Calculated properties

Compound & Symmetry & Case & measured & Theory & Remark & Result \\
\hline
β-Ga2O3 & C2/m & (100) surface, 18.2 Å film & bulk Ga2O3 (β, C2/m): smallest direct gap 4.9 eV (ARPES) & GGA-PBE & - & calculated direct gap E_g,dir 1.987 eV \\
trigonal ordered SnSe0.5S1.5 & No. 164 & atomically thin sheet, layer count 2 & - & LDA & - & ionisation energy 6.59 eV \\
monoclinic CoNiSi4 & No. 12 & - & - & GGA-PBE & - & V/N 13.1 Å^3/atom \\
InScO3 & C2/m & - & - & BLYP & - & calculated band gap 3.04 eV \\
rock-salt TiN & Fm-3m & - & - & GGA-PBE & - & electronic density of states near the Fermi level (within about 0.4 eV) 0.426 states/eV per atom \\
tetragonal SnSi2Ge3 & No. 119 & (100) surface, d_slab = 6.1 Å, hydrogen termination & - & LDA & - & electron affinity χ 3.26 eV \\
VNbS4 & Cmmm & (010) surface, 16.6 Å film & - & RPBE & doubtful: it includes the strain energy of another functional's geometry & surface formation energy -0.01 J m⁻² \\
orthorhombic Sb2AsClBr2 & No. 31 & atomically thin sheet, layer number N = 1 & - & HSE06@PBE & doubtful: the cell's symmetry or starting geometry may have kept it from a lower structure & ionisation energy 4.95 eV \\
orthorhombic TiVSi4 & No. 22 & (110) surface, slab thickness = 8.1 Å & - & GGA-PBEsol & - & avg. NN distance r_NN 2.460 Å; separation of the film's two opposite outermost atomic planes 7.054 Å; shortest interatomic contact 2.405 Å \\
Li3Ga2AlS3O3 & P1 & - & - & GGA-PBEsol & doubtful: the cell and its end members may not have kept one structure & ΔE_mix vs. C2/m Li3Ga2AlO6 and C2/m Li3Ga2AlS6 85.41 meV/atom \\
ordered Zr0.5Ti0.5Si & - & thin (100)-oriented layer, approximately 10 Å thick, indexed in the ordered unit cell, with Ta on the outermost Zr sites & - & r²SCAN & - & workfunction 4.06 eV \\
tetragonal ordered Zr0.5Ti0.5N & No. 123 & point defect V_N^{0} (next to 2 Ti and 4 Zr), 32-atom host supercell & - & LDA & - & average outward displacement of the defect's nearest neighbors 0.055 Å; maximum host-atom displacement Δr_max 0.116 Å \\
trigonal ordered In0.75Ga0.25N & No. 156 & point defect V_In^{0} (site 1 of 6), 48-atom host supercell & - & GGA-PBEsol & - & total spin moment m_s of the cell 2.998 μ_B; maximum local spin moment 0.482 μ_B \\
GdCo3Ni2 & P6/mmm & - & - & r²SCAN & - & magnetic moment per atom 2.10 μB per atom \\
AlBSbAs & Pm & - & - & MACE-MPA-0 (machine-learned potential) & - & bulk modulus K 75 GPa \\
infinite-layer CaCuO2 & - & point defect Sb_Ca, 1 of 8 replaced & - & LAK & - & electronic density of states near the Fermi level (within about 0.4 eV) 0.165 states/eV per atom \\
PbMnO4 & Cmmm & Bi substituting for Mn, under -1.2% of biaxial strain in the (001) plane ({001} on the underlying tetragonal axes), 1 in 4 & - & GGA-PBE & doubtful: the moment doesn't fit the electron count, so bands are partly filled on this k-mesh & total spin moment m_s of the cell 8.476 μ_B; maximum local spin moment 2.526 μ_B \\
rhombohedral ordered In0.5Ga0.5Te & No. 166 & point defect V_In^{0}, 28-atom host supercell & - & LDA & - & electronic density of states near the Fermi level (within about 0.4 eV) 0.360 states/eV per atom \\
Li2ClBr & P4/mmm & (110) surface, 5.3 Å film & - & TPSS & - & electron affinity χ 1.45 eV \\
trigonal In3Al3SbP2As3 & No. 157 & - & - & r²SCAN & - & formation energy from the elements -0.45 eV atom⁻¹ \\
monoclinic ordered TiSi0.5Ge1.5 & No. 5 & (100) surface, slab thickness = 4.3 Å & - & GGA-PBE & - & electronic density of states near the Fermi level (within about 0.2 eV) 0.803 states/eV per atom \\
NaLiTaNbO6 & R3 & - & - & GGA-PBE & - & harmonic average of the effective mass of holes over crystal directions 2.748 m0 \\
löllingite-type ruthenium diarsenide & - & point defect Ir_Ru, 1 of 8 replaced & - & PET-OMat-S+D3(BJ) (machine-learned potential) & - & substitutional energy -0.19 eV \\
L12 LaTl3 & No. 221 & point defect Hg_Tl, 1 of 24 replaced & - & optB88-vdW & - & electronic density of states near the Fermi level (within about 0.4 eV) 0.465 states/eV per atom \\
monoclinic ordered Mg0.25Cd0.25Zn0.5S & No. 8 & (010) surface, slab thickness = 9.8 Å & - & GGA-PBEsol & - & ionisation energy 6.17 eV \\
monoclinic ordered Sn0.5Ge2Si0.5N4 & No. 12 & point defect C_N (next to 3 Ge and 1 Si), doped with 6.25% carbon & - & PBE0 & - & maximum local spin moment 0.343 μ_B \\
HfZrPtS6 & - & atomically thin sheet & - & r2SCAN+rVV10 & - & calculated largest eigenvalue gap in the neighborhood of the Fermi level 1.647 eV; calculated energy gap between occupied and unoccupied states 1.647 eV \\
monoclinic Nb2WMo2 & No. 12 & (110) surface, slab thickness = 8.5 Å & - & GGA-PBEsol & - & avg. NN distance r_NN 2.614 Å; separation of the film's two opposite outermost atomic planes 7.194 Å; shortest interatomic contact 2.525 Å \\
SnPbTe2 & P4/mmm & - & - & HSEsol & - & calculated band gap 0.34 eV \\
monoclinic Al3Nb3N8 & No. 6 & - & - & SevenNet-l3i5 (machine-learned potential) & - & V/N 13.7 Å^3/atom \\
InTe & - & Sb substituting for Te in a sheet, 1 in 18 & - & r²SCAN & - & unit-cell parameter a 4.359 Å; thickness between the outermost atoms 5.543 Å; mean distance between the dopant and its 3 nearest neighbours 2.793 Å; areal strain based on area per atom 0.948 % \\
trigonal Cs2LiGaH6 & No. 164 & - & - & GGA-PBEsol & - & V/N 15.3 Å^3/atom \\